According to scalar-relativistic Hartree-Fock, a pair of neutral Rb and Sn atoms in vacuum (energy: CM frame, scattering: classical, potential: repulsive part, state: lowest found) (remark: not checked against measurements) has a MTCS at 100 eV of 5.47 Å², a MTCS at 300 eV of 3.30 Å², a MTCS at 1000 eV of 1.82 Å² and a MTCS at 3000 eV of 0.952 Å².

According to r²SCAN+rVV10, an isolated Na atom on unsupported graphene with a carbon divacancy (at the energy maximum along the penetration reaction coordinate) has a distance from the sheet's mid-plane of 0.00 Å, a q_Bader(Na) of 0.79 e, a Na magnetic moment (Hirshfeld) of 0.04 μB, a net spin moment of 1 μB, a shortest Na–C interatomic distance of 2.06 Å and a structural deformation energy of the sheet of 2.73 eV.

At the r²SCAN+rVV10 level, single Zr atom on defective monolayer h-BN (free-standing, single N vacancy) (adatom binding site reached from the lower side) (remark: this method missed its lab check) shows a z (mid-plane of the sheet = 0) of -1.98 Å.

According to transition-state theory on RPBE, an isolated Ru adatom on Co(0001) under 3% biaxial tensile strain (remark: not checked against measurements; only a scale, as the barrier is under 3 kT) has a k_hop per path along the easiest direction (T = 250 °C) of 1.5e+11 s⁻¹ and a k_hop per path along the easiest direction (T = 400 °C) of 2.6e+11 s⁻¹.

At the ωB97M-V with measured sublimation enthalpies and rev-vdW-DF2's formation energy of the solid level, the reaction 3 Ir(CH2CHCH2)(CO)3(g) + 5 SiH3CH3(g) → Ir3Si5(s) + 3 CH3CHCH2(g) + 5/2 C2H4(g) + 9 CO(g) + 17/2 H2(g) (remark: this method missed its lab check) shows a reaction enthalpy ΔH at T = 298 K of 0.50 eV.

At the r²SCAN level, Al-terminated θ-CuAl2(110) with a flat, clean surface (cut with its top layer 1.35 Å above the next (Al) layer, termination variant 1, 163 Å² surface cell) (remark: not checked against measurements) shows a fraction of reflected electrons with conserved in-plane wavevector of 1 and a fraction of electrons undergoing interband reflection of 0.16.

At the PBEsol ΔSCF on r²SCAN+rVV10 geometries level, a Si atom (in SiH3; bonded to 3 H, and to Co and Si of the surface) of reacted SiH3Cl (split into SiH3 (on Co and Si) and Cl (on Co and Si)) on pristine CoSi2(111) terminated by a complete Si–Co–Si triple layer (surface coverage 0.91 nm⁻²) (remark: its lab check passed, but had no case like this; other products may be lower) shows a binding energy of the Si 2p3/2 photoemission line (zero at the Fermi level, calibrated using one measured line) of 99.98 eV and a ΔBE(Si 2p3/2) vs. the substrate peak of 0.41 eV.

According to rev-vdW-DF2, SiH4* → SiH3* + H* on Mo(110) precovered with 1.7 (CH3)3CN/nm² (surface cell area 1.75 nm²) (remark: this method missed its lab check on clean surfaces' barriers; an adsorbed state may be short-lived; it may split as it lands; no saddle was found on the path) has a maximum energy along the proposed reaction path, relative to the adsorbed reactant of 0.00 eV.

According to rev-vdW-DF2, Ru(EtCp)(dmpd) adsorbed on Ru(0001) precovered with 7.5 NH per nm² (1.59 nm² cell, dmpd: 2,4-dimethylpentadienyl) has a longest Ru-C bond length in the adsorbate of 2.26 Å and a maximum C-C bond length within the adsorbate of 1.53 Å.

At the PBEsol level, the band of the O-H stretch of weakly hydrogen-bonded OH bonded to Si (one mode per cell) at the reacting site before the step O-H* + O-Hf(NEtMe)3* → (O)2Hf(NEtMe)2* + HNEtMe (earlier: Hf(NEtMe)4 binds at O-H and loses NEtMe as HNEtMe) on OH-terminated amorphous SiO2 (4.1 OH nm⁻²) (cell area 1.5 nm²) (remark: not checked against measurements; one small patch, and a learned potential made the glass; rough, from few k-points) shows an absolute IR intensity A per cell (E ∥ surface, both directions summed) of 320 km/mol.

According to ωB97M(2)//PBE0-D3(BJ), the gas-phase reaction HfCl2(NH2)2 → HfCl(NH2)2 + Cl (remark: not checked against measurements) has a bond dissociation enthalpy at 298 K of 517.3 kJ mol⁻¹.

According to ωB97M-V//ωB97X-D3(BJ), gaseous VEtCl3⁺ (cation of: trichloro(ethyl)vanadium) has a ground state multiplicity M of 1.

At the r²SCAN-D4/SMD//B3LYP-D4 level, the aqueous reaction HF + Si(OH)(NH2)2(OSiH3) → SiF(OH)(NH2)2 + SiH3(OH) (undissociated molecules at 1 mol/L in pure water, no explicit solvent) (remark: checked against only a few measurements; the continuum hydrates HF too weakly) shows a reaction Gibbs energy ΔrG at 25 °C of -38.9 kJ mol⁻¹.

At the optB88-vdW//rev-vdW-DF2 level, the reaction MoCp2* + H* → Mo(Cp)* + CpH* on Mo/Si-terminated tetragonal MoSi2(110) (remark: the same calculation in rev-vdW-DF2 missed its lab check; the saddle is only one stage's, and another may be higher; DFT didn't follow the whole path) shows an activation energy relative to the separately adsorbed reactants of 1.33 eV.

At the r²SCAN+rVV10 level, PbSnO3 crystallized as a defect pyrochlore (stress-free, space group Ima2) (remark: not checked against measurements; the defect-pyrochlore cell's phonons weren't tested) shows a shortest lattice parameter of 10.643 Å, a middle lattice parameter of 10.643 Å, a largest lattice constant of 11.050 Å, a formula-unit volume of 78.23 Å^3 and a maximum deviation of the atoms from their ideal crystallographic positions of 2.07 Å.

At the ωB97M-V//ωB97X-D3(BJ) level, the gas-phase dissociation BCpCl2⁺ → BCpCl + Cl⁺ (remark: not checked against measurements) shows a fragmentation energy at 0 K of 9.64 eV.